DFT results

Mo₂ReSe₆ (space group No. 8), ultrathin sheet, 1 layer
functional: r²SCAN+SOC
WF: 4.12 eV

Y₅Bi₄S (space group No. 87), neutral sulfur-on-bismuth antisite defect (SBi), 30-atom cell
functional: r²SCAN+SOC
electronic density of states near the Fermi level (within about 0.4 eV): 0.318 states/eV per atom

Ga₅AlP₂Sb₄ (space group No. 1), neutral gallium vacancy (VGa) (site 1 of 3), 24-atom cell
functional: hybrid DFT (HSE06)
calculated width of the largest electronic gap close to EF: 0.701 eV
calculated ε(lowest unoccupied) − ε(highest occupied): 0.000 eV

MnGa₁₂ (space group No. 204)
functional: HSE12s
calculated band gap Eg: 0.00 eV

Ag₆Al₅ (space group No. 8)
functional: r²SCAN+SOC
electronic density of states near the Fermi level (within about 0.4 eV): 0.301 states/eV per atom

Sr₃AgIn (space group No. 63), (001) slab, 11.3 Å film
functional: DFT-PBEsol
γ_surf: 0.54 J/m^2

PtSeTe (space group No. 12), neutral platinum vacancy (VPt) (next to 3 Se and 3 Te), 36-atom cell
functional: r²SCAN-L
electronic density of states near the Fermi level (within about 0.4 eV): 0.330 states/eV per atom

HfS₂ (hafnium disulfide), substitutional titanium impurity at the hafnium site (TiHf) in a sheet, 6.25% Ti
functional: sX-LDA
ionization potential: 6.83 eV

Mn₂AuC (space group No. 194), neutral gold vacancy (VAu), 32-atom cell
functional: DFT (r2SCAN)
electronic density of states near the Fermi level (within about 0.4 eV): 0.393 states/eV per atom
spin polarisation in the vicinity of the Fermi level: -45.61 %
total magnetic moment per cell: 45.65 μB
max. atomic spin moment ms: 2.947 μB

Tl₄ZrS₄ (space group No. 12), substitutional oxygen impurity at the sulfur site (OS) (2-fold site), 1 in 12
functional: hybrid DFT (HSE06)
remark: doubtful: it includes the strain energy of another functional's geometry
substitution energy E_sub: -1.75 eV

MgHg₂Zn₂Te₅ (space group No. 119)
functional: hybrid DFT (HSE06)
enthalpy of formation: -0.55 eV atom⁻¹

LaScNi₂Ga₂ (space group No. 164)
functional: PET-OMat-S (machine-learned potential)
bulk modulus K: 86 GPa